Calculated properties

r²SCAN gives TiCrIr6 [P-6m2, No. 187] a heat of formation of -0.46 eV/atom.